DFT results

Formula	Space group	System	Theory	Remark	Result	experiment
AuS2Cl	C222_1	-	LDA	doubtful: it relaxed to a cell whose proportions differ from the given one's by over 8%	bulk modulus B 33 GPa	-
C2H6Cl5SeTa	Cmc2_1	+2% biaxial strain parallel to (001)	r2SCAN+D3(BJ)	-	theoretical lowest direct bandgap 2.554 eV	-
Rb2Ge2PAs	P3m1	-	r²SCAN	-	bulk modulus B 37 GPa	-
SnO2	P6_3/mmc	-	HSE06@PBE	-	theoretical lowest direct bandgap 3.519 eV	SnO2 (rutile, P42/mnm): band gap 3.6 eV (direct, low temperature)